{"compound": "cadmium hexafluorozirconate", "space_group": "Fm-3m", "system": "P = 16 GPa", "method": "rSCAN", "volume [Å³/atom]": 16}
{"compound": "SbS", "space_group": "P-3m1", "method": "r2SCAN+rVV10", "volume [Å³/atom]": 26}
{"compound": "BaLaAu2Zn2", "space_group": "P-3m1", "method": "PBEsol", "volume [Å³/atom]": 25}
{"compound": "SrPbSb₂O₄Cl₂", "space_group": "Amm2", "method": "LDA", "volume [Å³/atom]": 18}
{"compound": "Ti₃InN (titanium indium nitride)", "space_group": "Cmmm", "method": "MACE-MPA-0 (machine-learned potential)", "volume [Å³/atom]": 16}
{"compound": "NbCuNi₆ intermetallic", "space_group": "Cmmm", "system": "(001) plane strained biaxially by -2%", "method": "HSE12", "volume [Å³/atom]": 11}
{"compound": "Sn₃Pb₃Si₂ (tin lead silicide)", "space_group": "P3m1", "system": "(0001) plane strained biaxially by +1%", "method": "PET-OMat-S (machine-learned potential)", "volume [Å³/atom]": 35}
{"compound": "Cd₃Hg₃Se₅Te", "space_group": "P3m1", "method": "PBEsol", "volume [Å³/atom]": 29}